Computed values

Formula; Space group; Case; Functional; Remark; Result
MgZn(SO₄)₂; P2₁/c; n-type conduction; r2SCAN + SOC; -; "S at carrier concentration 1e+18 cm⁻³ and T = 600 K -508 μV K⁻¹; S at carrier concentration 1e+19 cm⁻³ and T = 600 K -312 μV K⁻¹; S at carrier concentration 1e+20 cm⁻³ and T = 600 K -135 μV K⁻¹"
Ag₂CdSiTeS₃; Cm; valence-band holes; r2SCAN + SOC; The undoped crystal's own electrons and holes change the coefficient by 10 μV/K or more up to 10¹⁸ per cm³ at 900 K, and the second set's often at heavier doping and lower temperature too. Those values hang on the gap, and on giving electrons and holes the same relaxation time. r2SCAN usually makes a gap too narrow. HSE06 gives these bands a gap of 1.49 eV; "S at carrier concentration 1e+18 cm⁻³ and T = 600 K 662 μV K⁻¹; S at carrier concentration 1e+19 cm⁻³ and T = 600 K 464 μV K⁻¹; S at carrier concentration 1e+20 cm⁻³ and T = 600 K 270 μV K⁻¹; S at carrier concentration 1e+21 cm⁻³ and T = 600 K 96 μV K⁻¹"
AgTeO3; P21/m; electrons; r2SCAN + SOC; -; "S at carrier concentration 1e+18 cm⁻³ and T = 600 K -656 μV K⁻¹; S at carrier concentration 1e+19 cm⁻³ and T = 600 K -458 μV K⁻¹; S at carrier concentration 1e+20 cm⁻³ and T = 600 K -261 μV K⁻¹; S at carrier concentration 1e+21 cm⁻³ and T = 600 K -82 μV K⁻¹"
Sb2O(SO4)(TeO3); P-1; holes; r2SCAN + SOC; -; "S at carrier concentration 1e+18 cm⁻³ and T = 600 K 683 μV K⁻¹; S at carrier concentration 1e+19 cm⁻³ and T = 600 K 485 μV K⁻¹; S at carrier concentration 1e+20 cm⁻³ and T = 600 K 290 μV K⁻¹; S at carrier concentration 1e+21 cm⁻³ and T = 600 K 119 μV K⁻¹"
YAuTe₂ (yttrium gold telluride); Amm2; n-type conduction; HSE06 + SOC; -; "S at carrier concentration 1e+18 cm⁻³ and T = 600 K -2 μV K⁻¹; S at carrier concentration 1e+19 cm⁻³ and T = 600 K -2 μV K⁻¹; S at carrier concentration 1e+20 cm⁻³ and T = 600 K -2 μV K⁻¹; S at carrier concentration 1e+21 cm⁻³ and T = 600 K 0 μV K⁻¹"
SrSnV₂O₈ (strontium tin vanadium oxide); C2/c; n-type conduction; HSE06 + SOC; -; "S at carrier concentration 1e+18 cm⁻³ and T = 600 K -768 μV K⁻¹; S at carrier concentration 1e+19 cm⁻³ and T = 600 K -570 μV K⁻¹; S at carrier concentration 1e+20 cm⁻³ and T = 600 K -372 μV K⁻¹; S at carrier concentration 1e+21 cm⁻³ and T = 600 K -173 μV K⁻¹"
Ag₃(SeO₄)F; P4̄3m; valence-band holes; r2SCAN + SOC; The undoped crystal's own electrons and holes change the coefficient by 10 μV/K or more up to 10¹⁸ per cm³ at 600 K and up to 10²⁰ at 900 K, and the second set's often at heavier doping and lower temperature too. Those values, of which some even have their sign reversed, hang on the gap, and on giving electrons and holes the same relaxation time. r2SCAN usually makes a gap too narrow. HSE06 gives these bands a gap of 1.97 eV; "S at carrier concentration 1e+18 cm⁻³ and T = 600 K 361 μV K⁻¹; S at carrier concentration 1e+19 cm⁻³ and T = 600 K 592 μV K⁻¹; S at carrier concentration 1e+20 cm⁻³ and T = 600 K 402 μV K⁻¹; S at carrier concentration 1e+21 cm⁻³ and T = 600 K 220 μV K⁻¹"
Bi₄SeS₅; C2/m; n-type conduction; r2SCAN + SOC; The undoped crystal's own electrons and holes change the coefficient by 10 μV/K or more up to 10¹⁸ per cm³ at 300 K, up to 10¹⁹ at 600 K and up to 10²⁰ at 900 K, and the second set's often at heavier doping and lower temperature too. Those values hang on the gap, and on giving electrons and holes the same relaxation time. r2SCAN usually makes a gap too narrow. HSE06 gives these bands a gap of 0.44 eV; "S at carrier concentration 1e+18 cm⁻³ and T = 600 K -213 μV K⁻¹; S at carrier concentration 1e+19 cm⁻³ and T = 600 K -231 μV K⁻¹; S at carrier concentration 1e+20 cm⁻³ and T = 600 K -130 μV K⁻¹; S at carrier concentration 1e+21 cm⁻³ and T = 600 K -38 μV K⁻¹"